Simulation summary

| Crystal | Symmetry | System | Functional | Remark | Result |
|---|---|---|---|---|---|
| 4H-SiC | - | Cl–Sc defect pair (Cl_C–Sc_Si), 4H phase, S = 1/2 center at the C h site and Si k site, net charge -1 e, local symmetry close to C1 | PBEsol on HSE06 geometries | - | summed spin population Σρ(C) 0.29 electrons; summed spin population Σρ(Cl) 0.03 electrons; summed spin population Σρ(Sc) 0.01 electrons; summed spin population Σρ(Si) 0.67 electrons |
| HCl dissociation (HCl* → Cl* + H*) on Al/Rh-terminated RhAl(110) carrying 6.9 preadsorbed Cl per square nanometre | - | 1.01 nm² surface supercell | harmonic transition-state theory on rev-vdW-DF2 | this method missed its lab check on clean surfaces' barriers | log10 kb (s⁻¹ per site, unit coverages) at 300 °C 3.9 |
| (10-10)-oriented ruthenium with a clean surface | - | etch step HF(g) → F (on 1 Ru) + H (on 3 Ru) (HF breaking its H-F bond), surface unit cell of 0.92 nm² | transition-state theory on RPBE//r2SCAN+rVV10 | not checked against measurements; its electronic state is in doubt; r2SCAN+rVV10's magnetism here may be an artefact | log10 of the rate per empty site in s⁻¹ for gas-phase reactant at 1 Torr crossing the barrier at 600 °C 2.2 |
| reactant complex of the gas-phase reaction Ru(cyclo[CHCHCHCHN])(EtCp) + Si(NH2)4 → Ru(cyclo[CHCHCHCHN])(NH2) + Si(NH2)3(cyclo[C(CH2CH3)CHCHCHCH]) | - | singlet; second reactant: a molecular model of an amino group; surface modeled: silicon nitride | ωB97X-D3(BJ) | - | Si–C separation for the bond created by the reaction 5.44 Å; MBO(Si–C) for the bond formed during the reaction 0.00 |
| H_ad on RuAl(110) (mixed Al/Ru termination) | - | 1.3 H/nm², most stable site | r2SCAN+rVV10 on rescaled rev-vdW-DF2 geometries | the same calculation in rev-vdW-DF2 missed its lab check on pure metals; the slab may have a lower magnetic state | ΔE_ads for ½ H2(g) + * → H* (negative if exothermic) -0.80 eV |
| AlN | - | S–Sc defect pair (S_N–Sc_Al), charge 0, spin 1/2, about Cs symmetry, nucleus: N with 4 Al at 1.87 to 1.91 Å, 5.34 Å from the atom with the most spin | PBEsol on HSE06 geometries | - | quadrupolar coupling constant CQ for nitrogen-14 0.34 MHz; spin density integrated over the atom's Voronoi cell 0.007 electrons |
| otherwise H-covered Si(001)-2×1 | - | band of the symmetric C-H stretch of CH3 bonded to Si (one mode per cell) at the reacting site after the step SiH3CH3(g) → SiH3* + CH3* (at the two atoms of one dimer (bare Si and bare Ge)), 2.4 nm² cell | rev-vdW-DF2 | not checked against measurements; the product may have lower forms | out-of-plane IR intensity per cell 2.0 km/mol |
| cubic BAs | F-43m | Ti on B's site, net spin 0 μB at charge +1 and 1 μB at charge 0, in a metastable form at charge +1 | DD-r2SCAN | such barriers missed their lab check, and real ones can be far lower | hole capture barrier Eb (classical, CCD, initial charge state q = 0) 0.70 eV; Marcus barrier for hole capture in charge state 0 0.69 eV |
| hydroxylated α-Al2O3(0001), with 5.1 terminal OH and 5.1 bridging OH per nm² | - | surface O atom (bonded to H and Al, and to Hf of the adsorbate; level with the adsorbate-free surface's top heavy atom; one of 2 alike) beside intact adsorbed HfCl4, coverage 0.73 per nm² | PBEsol ΔSCF on r2SCAN+rVV10 geometries | its lab check passed, but had no case like this; a bond of the surface opens | O 1s core-level binding energy (CLBE, from the surface's pre-adsorption vacuum level, aligned to one measured peak) 538.35 eV; ΔEB(O 1s) relative to the substrate line 1.84 eV |
| the reaction MoCl* → Mo* + Cl* on Si-terminated Mo3Si(110) precovered with 5.9 Si per nm² | - | 1.35 nm² cell | rev-vdW-DF2 | this method missed its lab check on clean surfaces' barriers; the surface itself rearranges; the products may have a lower form, or attract; the top lies below the separated reactants or products | ETS − E(separately adsorbed products) -0.14 eV |
| gaseous Al(acac)3 | - | name: tris(acetylacetonato)aluminium | G0W0@ωB97X-D3(BJ)//ωB97X-D3(BJ) | not checked against measurements | binding energy of occupied level 2 counted down from the HOMO, degenerate levels counted once 9.7 eV; binding energy of occupied level 3 counted down from the HOMO, degenerate levels counted once 11.0 eV; binding energy of occupied level 4 counted down from the HOMO, degenerate levels counted once 11.2 eV; binding energy of occupied level 5 counted down from the HOMO, degenerate levels counted once 11.9 eV; binding energy of occupied level 6 counted down from the HOMO, degenerate levels counted once 12.4 eV; binding energy of occupied level 7 counted down from the HOMO, degenerate levels counted once 12.5 eV |
| gaseous CoH(cod) | - | name: (1,5-cyclooctadiene)hydridocobalt | binary-encounter-Bethe (BEB) theory on G0W0 levels//ωB97X-D3(BJ) | not checked against measurements; a ground state's spin is unsure | electron-impact TICS at 8 eV 0.176 Å²; electron-impact TICS at 10 eV 0.863 Å²; electron-impact TICS at 12 eV 1.91 Å²; electron-impact TICS at 15 eV 4.40 Å²; electron-impact TICS at 20 eV 9.53 Å²; electron-impact TICS at 30 eV 17.3 Å² |
| gas-phase protolysis Co(EtCp)2 + CH3OH → Co(CH3O)(EtCp) + EtCpH | - | EtCpH: 1-ethylcyclopentadiene | transition-state theory with Eckart tunneling on r2SCAN-D4//ωB97X-D3(BJ) | the same calculation in ωB97M-V missed its lab check on rates; needs a change of spin, so may be far slower; another path, which needs no crossing of spins, may set the rate | log10 of the second-order rate constant (cm^3 molecule^-1 s^-1) for the S = 3/2 pathway at 100 °C in the infinite-pressure limit -26.1; log10 of the second-order rate constant (cm^3 molecule^-1 s^-1) for the S = 3/2 pathway at 200 °C in the infinite-pressure limit -23.5; log10 of the second-order rate constant (cm^3 molecule^-1 s^-1) for the S = 3/2 pathway at 300 °C in the infinite-pressure limit -21.8; log10 of the second-order rate constant (cm^3 molecule^-1 s^-1) for the S = 3/2 pathway at 400 °C in the infinite-pressure limit -20.6 |
| adsorbed Al(iPr-amd)(CH3)2 on Ni2Al3(10-11) with Al termination | - | iPr-amd: N,N'-diisopropylacetamidinate | detailed balance with unit sticking on optB88-vdW//rev-vdW-DF2 | the same calculation in rev-vdW-DF2 missed its lab check on binding energies; some starts fell apart, so it may be short-lived | log10 k_des(200 °C) in s⁻¹ 2.0; log10 k_des(300 °C) in s⁻¹ 5.4; log10 k_des(400 °C) in s⁻¹ 7.8 |
| ligand redistribution WBr5(g) + SiCl4(g) → WBr4Cl(g) + SiBrCl3(g) | - | - | ωB97X-D3(BJ) | - | r(W–Br) of the reacting bond in the first reactant 2.39 Å; W–Br Mayer bond order in the first reactant (reacting bond) 1.20; Hirshfeld partial charge on the W atom of the first reactant 0.39 e; d(Si–Cl) of the reacting bond in the second reactant 2.02 Å; Mayer bond order of the second reactant's reacting silicon–chlorine bond 1.25; Hirshfeld charge at the Si center of the second reactant 0.34 e |
| Si-N bond breaking by H2F3⁻(aq) in SiCN modeled as a Si(CH3)(OH)2-NHSiH3 cluster | - | plus 3 explicit H2O, etchant conc. 1 M, proceeding associatively | ωB97M-V/C-PCM//B3LYP-D4 | this method missed its lab check; ωB97M-V's Si-N barriers are far below those from measured etch rates | Gibbs free energy barrier at 25 °C (largest rise from the reactants or any preceding minimum) 66.9 kJ/mol; log10 of the Eyring rate constant per bond (s⁻¹) at 25 °C and 1 M etchant 1.1 |
| amorphous In-Ga-Zn oxide (In:Ga:Zn = 2:3:1) | - | O atom (neighbours Ga at 2.01 Å (which has 5 O), In at 2.04 Å (5 O), Ga at 2.08 Å (5 O), Ga at 2.18 Å (5 O)), defect-free, quenched sample 1, 1 eV broadening, energy scale calibrated to ZnO's measured peak | LAK with a full core hole on r2SCAN geometries | such values missed their lab check; a learned potential made the glass | E_onset (O K-edge, σ = 0.25 Mb) 531.98 eV; absorption-weighted mean photon energy ⟨E⟩ at the O K edge from 528 to 548 eV 538.66 eV; position of the 1st of 4 absorption peaks at the O K edge 534.1 eV; E_peak (O K-edge XAS, 2nd of 4 peaks) 536.7 eV; O K-edge XANES peak position (peak 3 of 4) 538.7 eV; position of the 4th of 4 absorption peaks at the O K edge 542.8 eV |
| trigonal V2N | P-31m | chromium impurity atoms dissolved, chemical potentials bounded by the elemental phases or spontaneous vacancy formation, competing compounds not considered | r²SCAN | not checked against measurements | equilibrium Ea for interstitial diffusion from the ground-state site, V-rich 4.84 eV; equilibrium Ea for interstitial diffusion from the ground-state site, N-rich 6.49 eV |
| hexagonal La2O3 | - | Cr substitutional on La (Cr_La), charge +1, spin 1, about C3v symmetry, nucleus: La with 7 O at 2.36 to 2.67 Å, 3.98 Å from the atom with the most spin, mean of 6 alike | HSE | hardly checked against measurements for such a metal; the isotropic part lacks core polarization | eigenvalue of the ¹³⁹La hyperfine interaction tensor with the smallest absolute value -0.46 MHz; principal ¹³⁹La hyperfine coupling of second-largest magnitude -0.61 MHz; largest-magnitude principal value of the HFC tensor A(¹³⁹La) -1.53 MHz |
| Si–C cleavage reaction Si(OH)F2–CH3 + F⁻ + NH4⁺ in water (cluster model of low-k OSG) | - | 1 M pre-complexed etchant, +3 explicit H2O, associative route | ωB97M-V/C-PCM//B3LYP-D4 | this method missed its lab check; the change with temperature is unreliable | log10 of the per-bond transition state theory rate in s⁻¹ at 80 °C with 1 M preformed etchant complex -10.9 |
| interstitial hydrogen close to the interface of SiO2 with the (1-100) face of 4H-SiC | - | 1.8 Å into the 4H-SiC from interface 2, bonded to 1 Si at charge +1, bonded to 1 Si at charge -1 | HSE | one site in one model; includes a wider rearrangement of the stack; involves a charge that breaks a bond of the interface's own; the defect moves or rebonds away from this site; this method missed its lab check | trap energy ET − EV for the +1/0 transition, with EV of 4H-SiC 0.91 eV; +1/0 ionization level below the CBM of 4H-SiC 2.23 eV; thermodynamic charge-state transition energy (+1/0) measured from the valence band top of amorphous SiO2 3.40 eV; thermodynamic transition level (+1/0), energy below the conduction band minimum of amorphous SiO2 4.07 eV; trap energy ET − EV for the 0/-1 transition, with EV of 4H-SiC 2.03 eV; 0/-1 ionization level below the CBM of 4H-SiC 1.10 eV |
| gaseous LaCp2Br | - | name: bromobis(cyclopentadienyl)lanthanum | binary-encounter-Bethe (BEB) theory on G0W0 levels//ωB97X-D3(BJ) | not checked against measurements | electron-impact TICS at 10 eV 1.00 Å²; electron-impact TICS at 12 eV 3.63 Å²; electron-impact TICS at 15 eV 8.10 Å²; electron-impact TICS at 20 eV 15.4 Å²; electron-impact TICS at 30 eV 25.5 Å²; electron-impact TICS at 50 eV 33.2 Å² |
| orthorhombic NiSi | Pnma | arsenic–carbon pair, where arsenic replaces silicon and carbon is displaced from the center of a vacant nickel site,, MnP-type structure, 96-site supercell | r²SCAN | not checked against measurements; may include binding to the vacancy beside C; the interaction reaches far, so further shells and periodic images may matter; only an order of magnitude, with no vibrational entropy | log₁₀ Keq for the pairing reaction X + Y ⇌ XY at 100 °C (dilute limit, concentrations normalized per host atom) 4.2; log₁₀ Keq for the pairing reaction X + Y ⇌ XY at 400 °C (dilute limit, concentrations normalized per host atom) 2.6 |
| amorphous ternary oxide containing indium and zinc in a mole ratio of 1 to 3 | - | In atom (bonded to 5 O; 2.84 Å from the defect) at interstitial H (charge +1; as a hydroxyl; nearest metals Zn at 2.3 Å, Zn at 2.5 Å, In at 2.8 Å, In at 2.8 Å and In at 3.0 Å) | LAK on r2SCAN geometries | such values missed their lab check, which had only other elements; a learned potential made the glass; includes a lasting rearrangement of the glass; the sign means little, as η is near 1 | C_Q(¹¹⁵In) -190 MHz |